r2SCAN+rVV10 gives an N atom (bonded to 2 C) of intact adsorbed 1,2,4-triazole on amorphous HfO₂ surface with OH at an areal density of 6.7 nm⁻² (coverage 0.84 per nm²) (remark: one small patch, and a learned potential made the glass) a minimum N–C bond length of 1.33 angstrom, a longest N–C bond of 1.35 angstrom and a height relative to the topmost heavy atom of the surface before adsorption of -0.4 angstrom.

r2SCAN+rVV10 gives an N atom (in C2H6N; bonded to 2 C, and to Al of the surface) of the adsorbed product of the step Hf(NMe2)4 → Hf(NMe2)3* + NMe2* on AlN(101̄0) (clean surface) (coverage 1.08 per nm²) (remark: the product may have lower forms) a minimum N–C bond length of 1.44 angstrom, a longest N–C bond of 1.47 angstrom, an interatomic distance of the N-Al bond (adsorbate to substrate) of 1.89 angstrom and a height relative to the topmost heavy atom of the surface before adsorption of 1.9 angstrom.

r2SCAN+rVV10 predicts that an N atom (in C2H6N; bonded to 2 C, and to In of the surface) of the adsorbed product of the step Hf(NMe2)4 → Hf(NMe2)3* + NMe2* on InP(110) (clean surface) (coverage 0.68 per nm²) (remark: the product may have lower forms) has a minimum N–C bond length of 1.44 angstrom, a longest N–C bond of 1.45 angstrom, an interatomic distance of the N-In bond (adsorbate to substrate) of 2.09 angstrom and a height relative to the topmost heavy atom of the surface before adsorption of 1.8 angstrom.

r2SCAN+rVV10 gives an N atom (in a molecule with no bond to the surface; bonded to 2 C and Hf; one of 3 alike) of intact adsorbed HfCp(NMe2)3 on amorphous SiO₂ surface with OH at an areal density of 4.1 nm⁻² (coverage 0.69 per nm²) (remark: one small patch, and a learned potential made the glass; the surface is metastable, as it has a lower form; at best metastable, as a reacted form is lower) a minimum N–C bond length of 1.44 angstrom, a longest N–C bond of 1.46 angstrom, a nitrogen–hafnium bond length of 2.02 angstrom and a height relative to the topmost heavy atom of the surface before adsorption of 2.9 angstrom.

r2SCAN+rVV10 predicts that an N atom (bonded to 2 C and Ti, and to Ga of the surface) of intact adsorbed Ti(NMe2)4 on amorphous InGaZnO₄ surface with OH at an areal density of 6.9 nm⁻² (coverage 0.86 per nm²) (remark: one small patch, and a learned potential made the glass; the surface is metastable, as it has a lower form) has a minimum N–C bond length of 1.46 angstrom, a longest N–C bond of 1.47 angstrom, a nitrogen–titanium bond length of 2.17 angstrom, an interatomic distance of the N-Ga bond (adsorbate to substrate) of 1.99 angstrom and a height relative to the topmost heavy atom of the surface before adsorption of 1.1 angstrom.

r2SCAN+rVV10 predicts that an N atom (in C9H24HfN3; bonded to 2 C and Hf) of the adsorbed product of the step O-H* + Hf(NEtMe)4 → O-Hf(NEtMe)3* + HNEtMe on hydroxylated bixbyite In2O3(111), with 3.4 bridging OH per nm² (coverage 0.56 per nm²) (remark: the product may have lower forms) has a minimum N–C bond length of 1.45 angstrom, a longest N–C bond of 1.46 angstrom, a nitrogen–hafnium bond length of 2.06 angstrom and a height relative to the topmost heavy atom of the surface before adsorption of 3.4 angstrom.

r2SCAN+rVV10 gives an N atom (bonded to 2 C and Hf; one of 2 alike) of intact adsorbed Hf(NMe2)4 on (2×2)-O/Ru(0001) (0.25 ML, hcp hollow) (coverage 0.99 per nm²) a minimum N–C bond length of 1.45 angstrom, a longest N–C bond of 1.46 angstrom, a nitrogen–hafnium bond length of 2.06 angstrom and a height relative to the topmost heavy atom of the surface before adsorption of 2.5 angstrom.

r2SCAN+rVV10 gives an N atom (in C6H18HfN3; bonded to 2 C and Hf, and to Ga of the surface) of the adsorbed product of the step O-H* + Hf(NMe2)4 → O-Hf(NMe2)3* + HNMe2 on (010) β-Ga₂O₃ hydroxylated to 5.8 bridging and 5.8 terminal OH/nm² (coverage 0.73 per nm²) (remark: the product may have lower forms) a minimum N–C bond length of 1.46 angstrom, a longest N–C bond of 1.47 angstrom, a nitrogen–hafnium bond length of 2.36 angstrom, an interatomic distance of the N-Ga bond (adsorbate to substrate) of 2.04 angstrom and a height relative to the topmost heavy atom of the surface before adsorption of 0.3 angstrom.

r2SCAN+rVV10 predicts that an N atom (in C6H18HfN3; bonded to 2 C and Hf; one of 3 alike) of the adsorbed product of the step O-H* + Hf(NMe2)4 → O-Hf(NMe2)3* + HNMe2 on Ge(100)-2×1 surface saturated with H–Ge–Ge–OH dimers, all oriented the same way within a row (coverage 0.78 per nm²) (remark: the product may have lower forms) has a minimum N–C bond length of 1.44 angstrom, a longest N–C bond of 1.45 angstrom, a nitrogen–hafnium bond length of 2.02 angstrom and a height relative to the topmost heavy atom of the surface before adsorption of 3.2 angstrom.

r2SCAN+rVV10 predicts that an N atom (in C6H18HfN3; bonded to 2 C and Hf, and to Ti of the surface) of the adsorbed product of the step Hf(NMe2)4 → Hf(NMe2)3* + NMe2* on bare rutile TiO2(110) (coverage 0.87 per nm²) (remark: the product may have lower forms) has a minimum N–C bond length of 1.47 angstrom, a longest N–C bond of 1.48 angstrom, a nitrogen–hafnium bond length of 2.29 angstrom, an interatomic distance of the N-Ti bond (adsorbate to substrate) of 2.12 angstrom and a height relative to the topmost heavy atom of the surface before adsorption of 1.0 angstrom.

r2SCAN+rVV10 predicts that an N atom (in C2H6N; bonded to 2 C, and to Si of the surface) of the adsorbed product of the step HfCp(NMe2)3 → Hf(C5H5)(NMe2)2* + NMe2* on bare Si(100), with buckled dimers (p(2×2)) (coverage 0.85 per nm²) (remark: the product may have lower forms) has a minimum N–C bond length of 1.45 angstrom, a longest N–C bond of 1.46 angstrom, an interatomic distance of the N-Si bond (adsorbate to substrate) of 1.75 angstrom and a height relative to the topmost heavy atom of the surface before adsorption of 1.4 angstrom.

r2SCAN+rVV10 predicts that an N atom (in C2H6N; bonded to 2 C, and to 2 Mo of the surface) of reacted Hf(NMe2)4 (split into C6H18HfN3 (on Mo and O) and C2H6N (on Mo)) on Mo(110), with half a layer of O in threefold hollows (2×1) (coverage 0.89 per nm²) (remark: other products may be lower) has a minimum N–C bond length of 1.46 angstrom, a longest N–C bond of 1.47 angstrom, a shortest N–Mo bond length to the surface of 2.14 angstrom, a maximum N–Mo bond distance to the substrate of 2.21 angstrom and a height relative to the topmost heavy atom of the surface before adsorption of 0.7 angstrom.